First-principles data

With r2SCAN+rVV10, we obtain for AgCd2AlSe4 (space group I-42m) a modulus of rigidity (G) of 16 GPa and an E-modulus of 43 GPa.
Calculations on LaTh4N5 (space group No. 87) with DFT-r2SCAN yield a modulus of rigidity (G) of 86 GPa and an E-modulus of 222 GPa.